Calculated properties

monoclinic ordered Mg0.5Cd0.5Te0.5Se0.5 (space group Cc, No. 9) by r2SCAN+rVV10 → magnesium electric field gradient (V_zz) -0.53 ×10²¹ V/m², asymmetry parameter of the electric field gradient at Mg 0.63, magnitude of the Mg quadrupole coupling constant 2.55 MHz, Mg NQR frequency ν_NQR (highest line) 0.717 MHz, cadmium electric field gradient (V_zz) 0.56 ×10²¹ V/m², asymmetry parameter of the electric field gradient at Cd 0.78
monoclinic Ag2Au3Sn2 (space group C2/m, No. 12) by r²SCAN → silver electric field gradient (V_zz) 2.95 ×10²¹ V/m², asymmetry parameter of the electric field gradient at Ag 0.56, tin electric field gradient (V_zz) -17.0 ×10²¹ V/m², asymmetry parameter of the electric field gradient at Sn 0.06
monoclinic Cu2HgS2SnTe2 (space group C2, No. 5) by r2SCAN+rVV10 → tellurium electric field gradient (V_zz) 37.3 ×10²¹ V/m², asymmetry parameter of the electric field gradient at Te 0.69, sulfur electric field gradient (V_zz) 8.64 ×10²¹ V/m², asymmetry parameter of the electric field gradient at S 0.66, magnitude of the S quadrupole coupling constant 14.5 MHz, S NQR frequency ν_NQR (highest line) 7.76 MHz
hexagonal NbRuSn (space group P-62m, No. 189) by r²SCAN → niobium electric field gradient (V_zz) 6.28 ×10²¹ V/m², asymmetry parameter of the electric field gradient at Nb 0.85, magnitude of the Nb quadrupole coupling constant 48.6 MHz, Nb NQR frequency ν_NQR (highest line) 7.60 MHz, tin electric field gradient (V_zz) 14.3 ×10²¹ V/m², asymmetry parameter of the electric field gradient at Sn 0.20